Calculated properties

monoclinic Ni3Sn3Bi (Cm), (010) face, 4.1 Å film / r²SCAN+rVV10 / work function 4.45 eV